| compound | symmetry | system | functional | maximum PF/τ at 300 K with a Seebeck coefficient of at least 100 μV/K in magnitude [×10¹⁰ W/(m K² s)] |
|---|---|---|---|---|
| ordered PbZr$_{0.5}$Ti$_{0.5}$O$_{3}$ | #160 | n-type carriers | HSE06+SOC | 8.8 |